DFT results

With HSE, we obtain for the oxygen-arsenic pair (O<sub>i</sub>–As<sub>Si</sub>) in 4H-SiC (P6<sub>3</sub>mc) (4H polytype, charge 0, spin 1/2, on the quasi-cubic site of Si, about C1 symmetry, nucleus: C with 4 Si at 1.88 to 1.90 Å, 3.52 Å from the atom with the most spin) (remark: this charge is never the stable one; probably depends on the cell's size) an A<sub>iso</sub>(¹³C) of 35.1 MHz, a b(¹³C) (where A∥ = a + 2b) of 0.26 MHz, a local spin population from Voronoi analysis of 0.007 electrons, a spin-up minus spin-down s occupation in the atom's PAW sphere of 0.005 electrons and an atomic p spin population ρ<sub>p</sub> (PAW sphere) of 0.001 electrons.